Computed values

formula; system; theory; result
gaseous AlF3(OH2); -; PBE0-D3(BJ); "shortest Al-F bond in the coordination sphere of the central atom 1.644 angstrom; max. Al-F bond length (central atom to ligand) 1.655 angstrom; Al-L bond length (L bound through O) 1.935 angstrom; intrinsic atomic orbital partial charge on the central aluminum 1.68 e; Bader partial charge on the Al centre 2.58 e"
alpha-aluminium trifluoride; -; rev-vdW-DF2; "nearest Al–F separation 1.818 angstrom; nearest-neighbour F-F distance 2.571 angstrom"
gaseous AlF3(NHMe2)⁺; doublet, in loosely held pieces, cation of: (dimethylamine)trifluoroaluminium; ωB97X-D3(BJ); "closest Al-F distance 1.624 angstrom; aluminum–nitrogen distance 4.417 angstrom"